DFT results

pristine (111) facet of Au, ordered monolayer of the phosphonic acid C18H39O3P (R-PO(OH)2 → RPO3* + H2, R = octadecyl), Γ = 3.92 molecules nm⁻², 2/cell; BEEF-vdW on rev-vdW-DF2 geometries (remark: not checked against measurements; without the herringbone reconstruction); energy change per molecule on reaction of the gas with the uncoated surface (negative if energy is released): 0.52 eV; WF of the uncoated surface: 5.39 eV
pristine (111) facet of Ir, ordered monolayer of the phosphonic acid C11H26NO3P (R-PO(OH)2 → RPO3H* + ½ H2, R = 11-aminoundecyl), Γ = 5.24 molecules nm⁻², 1/cell; optB88-vdW on rev-vdW-DF2 geometries (remark: not checked against measurements; a thicker slab probably binds a little more strongly); energy change per molecule on reaction of the gas with the uncoated surface (negative if energy is released): -2.58 eV
bare TiN(100), ordered monolayer of the thiol C6HF5S (R-SH → RS* + ½ H2, R = pentafluorophenyl), 2.8 molecules per nm², 1 per cell; BEEF-vdW on rev-vdW-DF2 geometries (remark: not checked against measurements); energy change per molecule on reaction of the gas with the uncoated surface (negative if energy is released): -1.47 eV; WF of the uncoated surface: 3.15 eV
uncoated NiAl(110) substrate, ordered monolayer of the carboxylic acid C8H8O2 (R-COOH → RCOO* + ½ H2, R = benzyl), Γ = 4.33 molecules nm⁻², 2/cell; rev-vdW-DF2 (remark: not checked against measurements); energy change per molecule on reaction of the gas with the uncoated surface (negative if energy is released): -1.88 eV; reaction energy per unit area relative to the uncoated surface and gas-phase molecules (negative = favorable): -8.1 eV/nm²; WF of the uncoated surface: 4.89 eV
pristine (110) facet of Nb, ordered monolayer of the carboxylic acid C5H10O2 (R-COOH → RCOO* + ½ H2, R = butyl), Γ = 5.21 molecules nm⁻², 2/cell; BEEF-vdW on rev-vdW-DF2 geometries (remark: not checked against measurements; a carboxylate has bent over, and binds through its carbon too); energy change per molecule on reaction of the gas with the uncoated surface (negative if energy is released): -2.67 eV
pristine (111) facet of Ni, ordered monolayer of the thiol C10H5F17S (R-SH → RS* + ½ H2, R = 1H,1H,2H,2H-perfluorodecyl), Γ = 2.4 molecules nm⁻², 1/cell; BEEF-vdW on rev-vdW-DF2 geometries (remark: not checked against measurements); energy change per molecule on reaction of the gas with the uncoated surface (negative if energy is released): -2.09 eV; WF of the uncoated surface: 5.27 eV
bare tetragonal W2N(001), of the β-Mo2N type, ordered monolayer of the carboxylic acid C19H38O2 (R-COOH → RCOO* + ½ H2, R = octadecyl), Γ = 3.64 molecules nm⁻², 2/cell; rev-vdW-DF2 (remark: not checked against measurements; the uncoated surface has a lower, rebuilt form); energy change per molecule on reaction of the gas with the uncoated surface (negative if energy is released): -4.20 eV; reaction energy per unit area relative to the uncoated surface and gas-phase molecules (negative = favorable): -15.3 eV/nm²
bare MgO(100), ordered monolayer of the amine C6H7N (R-NH2 → RNH2*, R = phenyl), 4.55 molecules per nm², 2 per cell; optB88-vdW on rev-vdW-DF2 geometries (remark: not checked against measurements; not every molecule is bonded to the surface); energy change per molecule on reaction of the gas with the uncoated surface (negative if energy is released): -1.09 eV
pristine (111) facet of Ag, ordered monolayer of the amine C4H11N (R-NH2 → RNH2*, R = butyl), Γ = 3.97 molecules nm⁻², 2/cell; optB88-vdW on rev-vdW-DF2 geometries (remark: not checked against measurements; not every molecule is bonded to the surface); energy change per molecule on reaction of the gas with the uncoated surface (negative if energy is released): -0.98 eV
bare rutile TiO2(110), ordered monolayer of C6H6O (R-OH → RO* + H*, R = phenyl, H* on a surface anion), Γ = 3.49 molecules nm⁻², 2/cell; rev-vdW-DF2 (remark: not checked against measurements; sensitive to the slab's thickness); energy change per molecule on reaction of the gas with the uncoated surface (negative if energy is released): -1.42 eV; reaction energy per unit area relative to the uncoated surface and gas-phase molecules (negative = favorable): -4.9 eV/nm²
wurtzite ZnO, clean (10-10) surface, ordered monolayer of the carboxylic acid C5H10O2 (R-COOH → RCOO* + H*, R = butyl, H* on a surface anion), Γ = 2.98 molecules nm⁻², 1/cell; r²SCAN+rVV10 on rev-vdW-DF2 geometries (remark: not checked against measurements); energy change per molecule on reaction of the gas with the uncoated surface (negative if energy is released): -2.83 eV
hydroxyl-terminated α-Al2O3(0001) (bridging OH, 15.3 nm⁻²), ordered monolayer of the silanetriol C6H7F9O3Si (O-H* + R-Si(OH)3 → O-Si(OH)2R* + H2O, R = 1H,1H,2H,2H-perfluorohexyl), Γ = 3.41 molecules nm⁻², 2/cell; optB88-vdW on rev-vdW-DF2 geometries (remark: not checked against measurements; the silanes aren't cross-linked); energy change per molecule on reaction of the gas with the uncoated surface (negative if energy is released): -1.17 eV
bare rutile SnO2(110), ordered monolayer of the carboxylic acid C3H6O2 (R-COOH → RCOO* + H*, R = ethyl, H* on a surface anion), Γ = 2.33 molecules nm⁻², 1/cell; rev-vdW-DF2 (remark: not checked against measurements; sensitive to the slab's thickness); energy change per molecule on reaction of the gas with the uncoated surface (negative if energy is released): -2.61 eV; reaction energy per unit area relative to the uncoated surface and gas-phase molecules (negative = favorable): -6.1 eV/nm²
bare Rh(111), ordered monolayer of the carboxylic acid C13H10O2 (R-COOH → RCOO* + ½ H2, R = biphenyl-4-yl), 4.02 molecules per nm², 2 per cell; r²SCAN+rVV10 on rev-vdW-DF2 geometries (remark: not checked against measurements); energy change per molecule on reaction of the gas with the uncoated surface (negative if energy is released): -1.73 eV; WF of the uncoated surface: 5.24 eV
pristine (100) facet of Cu, ordered monolayer of the thiol C7H8S (R-SH → RS* + ½ H2, R = benzyl), Γ = 3.94 molecules nm⁻², 2/cell; optB88-vdW on rev-vdW-DF2 geometries (remark: not checked against measurements; without the metal adatoms that real thiolates bind); energy change per molecule on reaction of the gas with the uncoated surface (negative if energy is released): -1.96 eV
H-terminated Ge(111) (one H per surface Ge atom), ordered monolayer of the alkene C6H12 (Ge-H* + R-CH=CH2 → Ge-CH2CH2R*, R = butyl), Γ = 4.81 molecules nm⁻², 2/cell; BEEF-vdW on rev-vdW-DF2 geometries (remark: not checked against measurements); energy change per molecule on reaction of the gas with the uncoated surface (negative if energy is released): -1.28 eV